First-principles data

At the DFT (r2SCAN) level, substitutional Ni on the Ru site at the Σ5(310)[001] symmetric tilt grain boundary of CsCl-type RuAl (solute concentration per unit boundary area: 1.18 nm⁻²) (remark: not checked against measurements; the solute's site lies off the boundary plane) shows an E_seg (best site, relative to the matching site in bulk RuAl, negative if bound) of 0.22 eV.